HSE06 predicts that Ir on the Si site (Ir_Si) in alpha-quartz SiO₂ (space group P3₂21, No. 154) (remark: spin-orbit coupling matters here, and is left out; less sure for a partly filled d or f shell; the host's gap may be too narrow) has a charge-state transition level (0/1+) referenced to the VBM of 2.40 eV, a charge-state transition level (0/1+) under the CBM of 5.43 eV, a charge-state transition level (1−/0) referenced to the VBM of 4.31 eV, a charge-state transition level (1−/0) under the CBM of 3.51 eV, a charge-state transition level (2−/1−) referenced to the VBM of 6.55 eV and a charge-state transition level (2−/1−) under the CBM of 1.27 eV.